Computed values

Q: What does hybrid DFT (HSE06) give for Ta2Mo5 in I4/mmm?
A: The mean density of states in a window of roughly ±0.2 eV centred on EF is 0.417 states/eV per atom.

Q: What does r2SCAN+SOC give for TiTaWMo in Cmm2?
A: The mean density of states in a window of roughly ±0.2 eV centred on EF is 1.064 states/eV per atom and the ⟨vF⟩ is 3.710 10⁵ m/s.

Q: What does PBEsol+SOC give for SnSeTe in C2/m?
A: The mean density of states in a window of roughly ±0.2 eV centred on EF is 0.428 states/eV per atom.

Q: What does DFT (LDA) give for FeRh2In in P4/mmm (at 12 GPa)?
A: The mean density of states in a window of roughly ±0.2 eV centred on EF is 0.959 states/eV per atom, the ⟨vF⟩ is 2.109 10⁵ m/s, the spin polarization P close to the Fermi level is -74.83 % and the largest atomic spin magnetic moment is 2.991 μ_B.

Q: What does r2SCAN+D3(BJ) give for Zr2SSe2Te in Cm (under uniaxial strain of -0.5% in the [010] direction)?
A: The mean density of states in a window of roughly ±0.2 eV centred on EF is 0.059 states/eV per atom, the energy difference ΔE with respect to the unstrained lattice is 0.232 meV per atom and the σ (uniaxial, tension positive) is -0.494 GPa.

Q: What does LAK give for HfZr4Ag in P4/mmm?
A: The mean density of states in a window of roughly ±0.2 eV centred on EF is 1.008 states/eV per atom.

Q: What does DFT (r2SCAN) give for AgPtPd2 in P4/mmm (lattice parameters set to MgPtPd2 values) (remark: doubtful)?
A: The mean density of states in a window of roughly ±0.2 eV centred on EF is 0.962 states/eV per atom and the ⟨vF⟩ is 3.475 10⁵ m/s.

Task: estimate the hybrid DFT (HSE06) result for NbW in Fd-3m (under uniaxial strain of -2% in the [001] direction).
Answer: mean density of states in a window of roughly ±0.2 eV centred on EF 0.574 states/eV per atom, ⟨vF⟩ 8.080 10⁵ m/s, energy difference ΔE with respect to the unstrained lattice 6.918 meV per atom and σ (uniaxial, tension positive) -6.867 GPa

Q: What does AM05 give for Ta4CN in I-4m2?
A: The mean density of states in a window of roughly ±0.2 eV centred on EF is 0.750 states/eV per atom.

Q: What does MS-B86bl give for SrCaIr2Fe2Ge4 in C222?
A: The mean density of states in a window of roughly ±0.2 eV centred on EF is 0.438 states/eV per atom, the spin polarization P close to the Fermi level is -8.50 % and the largest atomic spin magnetic moment is 1.843 μ_B.

Q: What does DFT (r2SCAN) give for ZrTaRu in I4mm?
A: The mean density of states in a window of roughly ±0.2 eV centred on EF is 0.371 states/eV per atom, the ⟨vF⟩ is 5.935 10⁵ m/s, the isotropically averaged Drude plasma energy is 4.588 eV, the in-plane Drude plasma frequency is 5.081 eV, the intraband plasma frequency ωp (E ∥ c) is 3.393 eV and the direction-averaged ρλ is 15.20 10⁻¹⁶ Ω m².

Q: What does DFT (LDA) give for HfMoN in P4/nmm?
A: The mean density of states in a window of roughly ±0.2 eV centred on EF is 0.401 states/eV per atom.